Simulation summary

At the r2SCAN meta-GGA level, ScMn6Si6 [P6/mmm] shows a maximum local magnetic moment of 2.20 μ_B, a Js of 0.00 T, a magnitude of the spin polarization at the Fermi level of 0.00 % and an energy of the lowest non-ferromagnetic order relative to the ferromagnetic state of -11 meV per magnetic atom.
According to r2SCAN+rVV10, K3Cu3P2(0001) [R-3m] has an ionization potential of 2.02 eV.
At the r2SCAN+rVV10 level, Ir4Si5(112) [P-4c2] (remark: the crystal distorts in a learned potential) shows a semi-local DFT electron affinity (EA) of 4.24 eV and an ionization energy (IE) calculated with a semilocal XC functional of 4.65 eV.
According to HSE06 hybrid DFT, Au2BiSb3 [R-3] has a theoretical E_gap of 0.00 eV.